With HSE06 on r2SCAN geometries, we obtain for an O atom (bonded to 1 In, 2 Ga and 1 Zn; 3.71 Å from the defect) at interstitial H (charge -1; as a hydroxyl; nearest metals In at 2.6 Å, In at 2.7 Å, In at 2.9 Å, Ga at 3.1 Å and In at 3.3 Å) in low-density amorphous structure of InGaZnO$_4$ at 5.53 grams per cubic centimetre (remark: such values missed their lab check; a learned potential made the glass; metals trap two of the electrons, and in HSE06 such forms are almost never as stable as charge +1) a quadrupole coupling C_Q of ¹⁷O of -3.16 MHz.